Calculated properties

one additional Co atom in an H-free amorphous SiOC network with 9% C, q = 0, cell-to-cell mean | r2SCAN meta-GGA (remark: the glass is a bond-switching model) | Bader charge of cobalt (Co) at the beginning of the diffusion hop 0.73 e | M<sub>tot</sub> (initial state of migration) 2.3 μ_B | distance from Co to its nearest atom at the start of migration 1.97 Å | deformation energy of the glass, initial site of the hop 3.36 eV